Calculated properties

Compound & Case & Method & Remark & Result \\
\hline
HI* dissociation to H* and I* on the Mo(321) surface & - & rev-vdW-DF2 & this method missed its lab check; the saddle is mainly another motion than the bond's breaking & intrinsic activation energy of the surface step, from the adsorbed reactant 0.11 eV; transition-state energy relative to the gas-phase reactant -0.85 eV \\
F-transfer step from adsorbed Zn(C2H5)F to the Rh(111) surface, Zn(C2H5)F* → Zn(C2H5)* + F* & - & r2SCAN+rVV10//rev-vdW-DF2 & the same calculation in rev-vdW-DF2 missed its lab check; the slab's lower magnetic state isn't used & intrinsic activation energy of the surface step, from the adsorbed reactant 0.27 eV; transition-state energy relative to the gas-phase reactant -1.46 eV \\
the reaction Al(N(CH3)2)Cl2* → Al(N(CH3)2)Cl* + Cl* on Al/Co-terminated CoAl(110) & - & optB88-vdW//rev-vdW-DF2 & the same calculation in rev-vdW-DF2 missed its lab check & intrinsic activation energy of the surface step, from the adsorbed reactant 0.06 eV; transition-state energy relative to the gas-phase reactant -2.28 eV \\
reaction C2* → 2 C* on Si-terminated MnP-type RhSi(011) (axes b < a < c) & - & optB88-vdW//rev-vdW-DF2 & the same calculation in rev-vdW-DF2 missed its lab check; the surface itself rearranges & intrinsic activation energy of the surface step, from the adsorbed reactant 2.59 eV \\
H atom transfer from adsorbed SiHI2 to the Si-terminated CoSi2(111) surface, leaving SiI2* & - & optB88-vdW//rev-vdW-DF2 & the same calculation in rev-vdW-DF2 missed its lab check & intrinsic activation energy of the surface step, from the adsorbed reactant 0.37 eV \\
the reaction CH3NH* → CH3* + NH* on Ru(10-11) & - & rev-vdW-DF2 & this method missed its lab check & intrinsic activation energy of the surface step, from the adsorbed reactant 1.21 eV \\
H atom transfer from adsorbed CH3 to the Si-terminated C54-TiSi2(111) surface, leaving CH2* & - & r2SCAN+rVV10//rev-vdW-DF2 & the same calculation in rev-vdW-DF2 missed its lab check & intrinsic activation energy of the surface step, from the adsorbed reactant 0.90 eV \\
the reaction Al(C2H5)I* → AlI* + C2H5* on Al-terminated γ-TiAl(110) & - & RPBE//rev-vdW-DF2 & - & intrinsic activation energy of the surface step, from the adsorbed reactant 0.44 eV \\
N2H4(ads) → NH2NH(ads) + H(ads) on MeCp-covered Ir(111) (1.2 MeCp/nm²) & slab cell with a surface area of 1.61 nm² & optB88-vdW//rev-vdW-DF2 & the same calculation in rev-vdW-DF2 missed its lab check on clean surfaces' barriers & intrinsic activation energy of the surface step, from the adsorbed reactant 0.78 eV; Ea,rev (from separately adsorbed products) 0.92 eV \\
dissociation of SiBr3CH3* into SiBr2CH3* and Br* on the Si-terminated TiSi(210) surface (lattice parameters b < c < a) & - & r2SCAN+rVV10//rev-vdW-DF2 & the same calculation in rev-vdW-DF2 missed its lab check & intrinsic activation energy of the surface step, from the adsorbed reactant 0.22 eV; transition-state energy relative to the gas-phase reactant -0.56 eV \\
cyclo[C(CH3)CH2CH2CH2CH]* → cyclo[C(CH3)CH2CH2CHCH]* + H* on Pt(111) & - & optB88-vdW//rev-vdW-DF2 & the same calculation in rev-vdW-DF2 missed its lab check & intrinsic activation energy of the surface step, from the adsorbed reactant 0.80 eV; transition-state energy relative to the gas-phase reactant -0.80 eV \\
reaction tmeda* → CH3N(CH2)CH2CH2N(CH3)CH3* + H* on Ni/Si-terminated NiSi(111) & tmeda: tetramethylethylenediamine & optB88-vdW//rev-vdW-DF2 & the same calculation in rev-vdW-DF2 missed its lab check & intrinsic activation energy of the surface step, from the adsorbed reactant 1.47 eV; transition-state energy relative to the gas-phase reactant -0.31 eV \\
elementary step *BO → *B + *O on the Al-terminated (001) surface of θ-phase CuAl2 & - & rev-vdW-DF2 & this method missed its lab check & intrinsic activation energy of the surface step, from the adsorbed reactant 0.71 eV \\
the reaction Pt(CH3)2* → Pt(CH2)(CH3)* + H* on Si-terminated PtSi(011) (axes b < a < c) & - & optB88-vdW//rev-vdW-DF2 & the same calculation in rev-vdW-DF2 missed its lab check; a pose with a barely broken bond is lower & intrinsic activation energy of the surface step, from the adsorbed reactant 1.56 eV \\
the reaction CCHCHC* → 2 CHC* on Al/Ir-terminated IrAl(110) & - & rev-vdW-DF2 & this method missed its lab check & intrinsic activation energy of the surface step, from the adsorbed reactant 1.85 eV \\
the reaction Ti(NH2)Cl4* → TiCl4* + NH2* on N/Ti-terminated TiN(100) & - & optB88-vdW//rev-vdW-DF2 & the same calculation in rev-vdW-DF2 missed its lab check & intrinsic activation energy of the surface step, from the adsorbed reactant 1.09 eV \\
the reaction cyclo[C(CH3)(SiI)CHCHCHCH]* → (MeCp)* + SiI* on Si-terminated ZrSi2(021) (axes c < a < b) & - & optB88-vdW//rev-vdW-DF2 & the same calculation in rev-vdW-DF2 missed its lab check & intrinsic activation energy of the surface step, from the adsorbed reactant 0.18 eV \\
*Mo(HCl)(NH)Cl4 → *Mo(NH)Cl4 + *HCl on β-Mo2N(001) (Mo/N-terminated) & - & RPBE//rev-vdW-DF2 & - & intrinsic activation energy of the surface step, from the adsorbed reactant 0.63 eV \\
dissociation of SiCl4* into SiCl3* and Cl* on the Si-terminated HfSi(210) surface (lattice parameters b < c < a) & - & RPBE//rev-vdW-DF2 & the saddle is mainly another motion than the bond's breaking; the reactant is unbound in this method, so this means little & intrinsic activation energy of the surface step, from the adsorbed reactant 0.45 eV \\
H atom transfer from adsorbed CH3CH2CH3 to the Si-terminated NiSi2(111) surface, leaving CH3CH2CH2* & - & optB88-vdW//rev-vdW-DF2 & the same calculation in rev-vdW-DF2 missed its lab check & intrinsic activation energy of the surface step, from the adsorbed reactant 1.67 eV; transition-state energy relative to the gas-phase reactant 1.30 eV \\
reaction cyclo[CH(SiI3)CHCHCHCH]* → cyclo[CH(SiI2)CHCHCHCH]* + I* on Si-terminated hexagonal MoSi2(10-11) & - & optB88-vdW//rev-vdW-DF2 & the same calculation in rev-vdW-DF2 missed its lab check & intrinsic activation energy of the surface step, from the adsorbed reactant 0.57 eV; transition-state energy relative to the gas-phase reactant -1.13 eV \\
the reaction SiI3CH2CHCH2* → CH2CHCH2* + SiI3* on Co/Si-terminated CoSi(100) & - & r2SCAN+rVV10//rev-vdW-DF2 & the same calculation in rev-vdW-DF2 missed its lab check; a lower path, on which other bonds change too, may exist; the slab's lower magnetic state isn't used & intrinsic activation energy of the surface step, from the adsorbed reactant 1.29 eV; transition-state energy relative to the gas-phase reactant -1.37 eV \\
surface step cyclo[CH(SiH3)CHCHCHCH]* → cyclo[CH(SiH2)CHCHCHCH]* + H* on the Ru/Si-terminated CsCl-type RuSi(110) surface & - & optB88-vdW//rev-vdW-DF2 & the same calculation in rev-vdW-DF2 missed its lab check; it probably has a faster way to split & intrinsic activation energy of the surface step, from the adsorbed reactant 0.28 eV; transition-state energy relative to the gas-phase reactant -1.85 eV \\
N-transfer step from adsorbed HCN to the Co(0001) surface, HCN* → CH* + N* & - & r2SCAN+rVV10//rev-vdW-DF2 & the same calculation in rev-vdW-DF2 missed its lab check & intrinsic activation energy of the surface step, from the adsorbed reactant 1.70 eV; transition-state energy relative to the gas-phase reactant -0.38 eV \\
reaction Ta(N(CH3)2)5* → Ta(CH3NCH2)(N(CH3)2)4* + H* on Al-terminated Al3Ta(110) & - & rev-vdW-DF2 & this method missed its lab check; the barrier may be too low, as DFT didn't follow the whole path & intrinsic activation energy of the surface step, from the adsorbed reactant 1.14 eV; transition-state energy relative to the gas-phase reactant 0.26 eV \\
surface reaction CH3C(C)CH_ads → CH3CCH_ads + C_ads at the Al/Sc-terminated (111) surface of Al3Sc & - & RPBE//rev-vdW-DF2 & - & intrinsic activation energy of the surface step, from the adsorbed reactant 1.67 eV \\